* first transition state in the aqueous cleavage of the Y-O bond of Y(OH)2(H2O)-OSi(OH)3 (a cluster model of a silicate of Y) by H2O2 (keeping its O-O bond), 3 further explicit waters, etchant at 1 mol/L, a path on which the metal first binds the new group; at this point: Y-O forms and H transfer: ωB97M-V/SMD//B3LYP-D4 Wiberg index of the scissile Y–O bond to the leaving group 0.48, IAO partial charge of the central Y 1.38 e, IAO-derived partial atomic charge on the O being displaced -1.01 e, Wiberg bond index (WBI) for the incipient Y–O bond 0.22